DFT results

Calculations on Mn6FeZnN2 (P4/mmm, No. 123) with DFT-r2SCAN yield a bulk modulus of 137 GPa.

With RPBE, we obtain for ErMn6Sn6 (P6/mmm, No. 191) (remark: on (0001)) a Cdl (RPBE) of 16.6 μF/cm² and a RPBE potential of zero charge U_PZC of -0.30 V.

With DFT-PBEsol, we obtain for LaMnSi (P4/nmm, No. 129) a net magnetization of 0.6 μB/atom. When it is measured, the saturation moment per atom is 0.08 μB (PbFCl type).

Calculations on Nb15PbB16 (Cmm2, No. 35) with DFT-r2SCAN yield an average volume per atom of 12 Å3/atom.